Simulation summary

compound; symmetry; measured; method; remark; heat of formation [eV atom⁻¹]
Li2CN2 (lithium carbodiimide); R-3m; -; GGA-PBEsol; -; -0.71
Au2NbTa; P4/mmm; -; HSE; doubtful: it includes the strain energy of another functional's geometry; -0.06
Al3Cu3SeS5; P31m; -; HSE; -; -0.80
Sn7Ge6PbSi2; Pm; -; r²SCAN; -; 0.11
Cd5Se4Te; R3m; -; GGA-PBEsol; -; -0.52
GaMg2; P4/nmm; GaMg2 (P-62c): formation enthalpy = -27.2 kJ/mol (derived from measured fusion and liquid mixing enthalpies, fusion and mixing calorimetry); GGA-PBEsol; -; -0.10
InAlSe3; R32; -; PET-OMAD-S (machine-learned potential); -; -0.61
HgCs2IBr3; Immm; -; PET-MAD-S 1.6 (machine-learned potential); -; -1.47
WMnIrRh; I-4m2; -; GGA-PBEsol; not the ground state; -0.21
CdMgS2; I-42d; -; r²SCAN; -; -1.25
Ga2Ni2ScCa; P-3m1; -; MACE-MPA-0 (machine-learned potential); -; -0.55
ScNbO4 (scandium niobate); C2/m; -; SevenNet-l3i5 (machine-learned potential); -; -3.01
CoCuSn2; P-3m1; -; TM; -; -0.10
Ba2KPO; P4/mmm; -; HSE; -; -1.43
MgCdSSe; Pm; -; GGA-PBEsol; -; -0.96
ZrNiAl; P63/mmc; -; vdW-DF-C09; doubtful: it includes the strain energy of another functional's geometry; -0.57
AlCa3N; Pm-3m; -; HSE; -; -0.45
NiRhHf2; P4/mmm; -; MS-PBEl; -; -0.65
ZnCr2; I4/mmm; -; LDA; "not the ground state; doubtful"; 0.14
PbRaSeO6; P312; -; r²SCAN; -; -1.34
WCs2O2S2; C2/c; -; LAK; doubtful: it includes the strain energy of another functional's geometry; -1.89
Rb2HfBr4I2; C2/m; -; rSCAN; -; -1.83
Pb2Sr2Ge2Sb3As; Cm; -; GGA-PBEsol; -; -0.36
Ir2HfSc; Cmmm; -; optB88-vdW; -; -1.06
ZnHgBeTe3; Imm2; -; PBEsol+D3; -; -0.23
PtHfSe3Te; P3m1; -; vdW-DF; -; -0.85
Sn2ZrS3Se3; P3m1; -; rVV10; -; -0.76
Zn3Cd2; P-3m1; -; PET-MAD-S 1.6 (machine-learned potential); -; 0.15
AlGe2Sb; I-42d; -; LDA; -; 0.05
ZrNbCN; Pmm2; -; HSE; -; -1.15
Co4Ni2Al3In3; I4/mmm; -; BEEF-vdW; -; -0.18
MoYO4; C2/c; -; HSE; -; -2.76